We ran r²SCAN+rVV10 on a vacuum-separated Hf0.5Zr0.5O2 (100) slab containing 8 cation planes and constructed from the tetragonal structure (space group P42/nmc) (indexed on a 3.6 × 3.6 × 5.2 Å cell, Hf and Zr in alternate planes, at -3% biaxial strain, bare) (remark: not checked against measurements; the film left that phase as it relaxed, and what it became depends on the search) and found that its mean M–(μ_2-O) bond distance on the face with the lower vacuum energy level is 2.04 angstrom, its average Bader charge QB of oxygen with 2 neighbouring cations at the face where the vacuum level is lower is -1.24 e, its mean M–(μ_3-O) bond distance on the face with the lower vacuum energy level is 2.12 angstrom and its average Bader charge QB of oxygen with 3 neighbouring cations at the face where the vacuum level is lower is -1.30 e.
We ran r²SCAN+rVV10 on an M-phase (P21/c) HfO2 (101) film with 7 layers of metal ions and vacuum on both sides (bare) (remark: not checked against measurements) and found that its average surface M–O_2c bond length is 1.98 angstrom, its average q_Bader of surface O bound to 2 cations is -1.26 e, its average surface M–O_3c bond length is 2.11 angstrom, its average q_Bader of surface O bound to 3 cations is -1.32 e, its average surface M–O_4c bond length is 2.17 angstrom and its average q_Bader of surface O bound to 4 cations is -1.36 e.
When a free-standing (101) film of 5 cation layers cut from polar orthorhombic (Pca21) ZrO2 (polar axis c, bare, faces named by its polarization as cut) is calculated with r²SCAN+rVV10 (remark: not checked against measurements; the film left that phase as it relaxed, and what it became depends on the search), the average bond length d_avg of O coordinated to 2 metal atoms at the surface with positive polarization charge is 2.02 angstrom, the avg. Bader charge of O (CN = 2, +P surface) is -1.26 e, the average bond length d_avg of O coordinated to 3 metal atoms at the surface with positive polarization charge is 2.12 angstrom and the avg. Bader charge of O (CN = 3, +P surface) is -1.32 e.